Calculated properties

Ca2V3O8 (C2/m, no. 12) ((001) plane strained biaxially by +1.5%) was studied in PBEsol+DMFT, where its highest long-lived on-site d-electron moment in the paramagnetic (PM) phase equals 0.995 Bohr magnetons and its largest equal-time local magnetic moment of any d shell equals 1.564 Bohr magnetons.

Fe4CoIn2 (R-3m, no. 166) ([0001] axis strained uniaxially by +1.5%) was studied in PBEsol+DMFT, where its highest long-lived on-site d-electron moment in the paramagnetic (PM) phase equals 2.165 Bohr magnetons and its largest equal-time local magnetic moment of any d shell equals 2.523 Bohr magnetons.

Within PBEsol+DMFT, VGaF3 (Pm-3m, no. 221) ((001) plane strained biaxially by -1%) is found to have a highest long-lived on-site d-electron moment in the paramagnetic (PM) phase of 2.948 Bohr magnetons and a largest equal-time local magnetic moment of any d shell of 2.989 Bohr magnetons.

Within PBEsol+DMFT, D022 NbPd3 is found to have a highest long-lived on-site d-electron moment in the paramagnetic (PM) phase of 0.184 Bohr magnetons, a largest equal-time local magnetic moment of any d shell of 1.773 Bohr magnetons and a m*/m_band of 1.149.

Within PBEsol+DMFT, Fe5CoRh2 (I4/mmm, no. 139) ((001) plane strained biaxially by -2.25%) is found to have a highest long-lived on-site d-electron moment in the paramagnetic (PM) phase of 2.431 Bohr magnetons and a largest equal-time local magnetic moment of any d shell of 2.699 Bohr magnetons.

Within PBEsol+DMFT, Mn3Pt (P-4m2) (+1.5% biaxial strain in the (100) plane) is found to have a highest long-lived on-site d-electron moment in the paramagnetic (PM) phase of 3.144 Bohr magnetons and a largest equal-time local magnetic moment of any d shell of 3.410 Bohr magnetons.

Within PBEsol+DMFT, Rb2PdPtO4 (Amm2, no. 38) ((100) plane strained biaxially by -1.2%) is found to have a highest long-lived on-site d-electron moment in the paramagnetic (PM) phase of 0.075 Bohr magnetons, a largest equal-time local magnetic moment of any d shell of 0.909 Bohr magnetons and a m*/m_band of 1.008.

VAu4 (C2/m) was studied in PBEsol+DMFT, where its highest long-lived on-site d-electron moment in the paramagnetic (PM) phase equals 2.773 Bohr magnetons and its largest equal-time local magnetic moment of any d shell equals 3.094 Bohr magnetons.

Within PBEsol+DMFT, Ni2FeCo (I-4m2, no. 119) is found to have a highest long-lived on-site d-electron moment in the paramagnetic (PM) phase of 2.133 Bohr magnetons and a largest equal-time local magnetic moment of any d shell of 2.524 Bohr magnetons.

Within PBEsol+DMFT, ZrV2S4 (Cm) is found to have a highest long-lived on-site d-electron moment in the paramagnetic (PM) phase of 2.797 Bohr magnetons and a largest equal-time local magnetic moment of any d shell of 2.982 Bohr magnetons.

TiCrAs (P-62m, no. 189) was studied in PBEsol+DMFT, where its highest long-lived on-site d-electron moment in the paramagnetic (PM) phase equals 0.391 Bohr magnetons, its largest equal-time local magnetic moment of any d shell equals 2.013 Bohr magnetons and its m*/m_band equals 1.363.

Within PBEsol+DMFT, gamma-Ti3O5 (C2/c, no. 15) is found to have a highest long-lived on-site d-electron moment in the paramagnetic (PM) phase of 0.453 Bohr magnetons, a largest equal-time local magnetic moment of any d shell of 1.347 Bohr magnetons and a m*/m_band of 1.565.

Within PBEsol+DMFT, Mg2Sc2Co (I4/mmm, no. 139) (P = 2 GPa) is found to have a highest long-lived on-site d-electron moment in the paramagnetic (PM) phase of 0.386 Bohr magnetons, a largest equal-time local magnetic moment of any d shell of 1.448 Bohr magnetons and a m*/m_band of 1.361.

Within PBEsol+DMFT, Ti2Fe2Ir2SnAl (P-4m2) (-2% uniaxial strain along [110]) is found to have a highest long-lived on-site d-electron moment in the paramagnetic (PM) phase of 0.676 Bohr magnetons, a largest equal-time local magnetic moment of any d shell of 1.783 Bohr magnetons and a m*/m_band of 2.033.

CaNi2Sb2O4Se2 (I4/mmm, no. 139) ([110] axis strained uniaxially by -1.2%) was studied in PBEsol+DMFT, where its highest long-lived on-site d-electron moment in the paramagnetic (PM) phase equals 0.130 Bohr magnetons, its largest equal-time local magnetic moment of any d shell equals 1.022 Bohr magnetons and its m*/m_band equals 1.373.

VRe (P21/m, no. 11) (+4.5% [010]/[100] shear strain) was studied in PBEsol+DMFT, where its highest long-lived on-site d-electron moment in the paramagnetic (PM) phase equals 0.099 Bohr magnetons, its largest equal-time local magnetic moment of any d shell equals 1.802 Bohr magnetons and its m*/m_band equals 1.139.

Ca3NiO4 (R-3c, no. 167) was studied in PBEsol+DMFT, where its highest long-lived on-site d-electron moment in the paramagnetic (PM) phase equals 1.859 Bohr magnetons and its largest equal-time local magnetic moment of any d shell equals 1.905 Bohr magnetons.

Within PBEsol+DMFT, W5TiN6 (P3m1, no. 156) is found to have a highest long-lived on-site d-electron moment in the paramagnetic (PM) phase of 0.016 Bohr magnetons, a largest equal-time local magnetic moment of any d shell of 1.365 Bohr magnetons and a m*/m_band of 1.006.

TaNbMn (Imma, no. 74) was studied in PBEsol+DMFT, where its highest long-lived on-site d-electron moment in the paramagnetic (PM) phase equals 0.684 Bohr magnetons, its largest equal-time local magnetic moment of any d shell equals 2.098 Bohr magnetons and its m*/m_band equals 1.523.

Within PBEsol+DMFT, Pd4FeNi4 (I4/mmm) is found to have a highest long-lived on-site d-electron moment in the paramagnetic (PM) phase of 2.864 Bohr magnetons and a largest equal-time local magnetic moment of any d shell of 3.004 Bohr magnetons.

La2NiLiSn4 (Amm2, no. 38) (in the La2NiLiGe4 lattice) was studied in PBEsol+DMFT, where its highest long-lived on-site d-electron moment in the paramagnetic (PM) phase equals 0.028 Bohr magnetons, its largest equal-time local magnetic moment of any d shell equals 0.907 Bohr magnetons and its m*/m_band equals 1.047.

Within PBEsol+DMFT, RuBiO3 (Pm-3m, no. 221) (in the CrBiO3 lattice) is found to have a highest long-lived on-site d-electron moment in the paramagnetic (PM) phase of 0.470 Bohr magnetons, a largest equal-time local magnetic moment of any d shell of 1.381 Bohr magnetons and a m*/m_band of 1.630.

Pd7Pb (Fm-3m, no. 225) was studied in PBEsol+DMFT, where its highest long-lived on-site d-electron moment in the paramagnetic (PM) phase equals 0.082 Bohr magnetons, its largest equal-time local magnetic moment of any d shell equals 0.711 Bohr magnetons and its m*/m_band equals 1.145.

Co2BC3 (Fmmm, no. 69) was studied in PBEsol+DMFT, where its highest long-lived on-site d-electron moment in the paramagnetic (PM) phase equals 0.399 Bohr magnetons, its largest equal-time local magnetic moment of any d shell equals 1.469 Bohr magnetons and its m*/m_band equals 1.899.

Ti2MnSe3S3 (Cm) was studied in PBEsol+DMFT, where its highest long-lived on-site d-electron moment in the paramagnetic (PM) phase equals 3.313 Bohr magnetons and its largest equal-time local magnetic moment of any d shell equals 3.533 Bohr magnetons.

Within PBEsol+DMFT, HfVNi4 (Pmmn) is found to have a highest long-lived on-site d-electron moment in the paramagnetic (PM) phase of 0.154 Bohr magnetons, a largest equal-time local magnetic moment of any d shell of 1.875 Bohr magnetons and a m*/m_band of 1.316.

Within PBEsol+DMFT, Fe7Sn (I4/mmm, no. 139) (in the Fe7Ge lattice) is found to have a highest long-lived on-site d-electron moment in the paramagnetic (PM) phase of 1.577 Bohr magnetons, a largest equal-time local magnetic moment of any d shell of 2.289 Bohr magnetons and a m*/m_band of 3.600.

CaNi2As2 (P4/nmm) (-3% biaxial strain in the (001) plane) was studied in PBEsol+DMFT, where its highest long-lived on-site d-electron moment in the paramagnetic (PM) phase equals 0.123 Bohr magnetons, its largest equal-time local magnetic moment of any d shell equals 0.993 Bohr magnetons and its m*/m_band equals 1.321.

Fe7Si (I4/mmm, no. 139) was studied in PBEsol+DMFT, where its highest long-lived on-site d-electron moment in the paramagnetic (PM) phase equals 2.197 Bohr magnetons and its largest equal-time local magnetic moment of any d shell equals 2.516 Bohr magnetons.

Within PBEsol+DMFT, inverse Heusler Mn2CoAl (+1.8% [110]/[001] shear strain) is found to have a highest long-lived on-site d-electron moment in the paramagnetic (PM) phase of 2.377 Bohr magnetons and a largest equal-time local magnetic moment of any d shell of 2.845 Bohr magnetons.

Within PBEsol+DMFT, Mo3Fe (Pm-3n, no. 223) (in the V3Fe lattice) is found to have a highest long-lived on-site d-electron moment in the paramagnetic (PM) phase of 0.731 Bohr magnetons, a largest equal-time local magnetic moment of any d shell of 1.913 Bohr magnetons and a m*/m_band of 1.507.

Within PBEsol+DMFT, MnPt3Ni4 (P4/mmm) (-1% biaxial strain in the (001) plane) (remark: not the ground state) is found to have a highest long-lived on-site d-electron moment in the paramagnetic (PM) phase of 3.458 Bohr magnetons and a largest equal-time local magnetic moment of any d shell of 3.634 Bohr magnetons.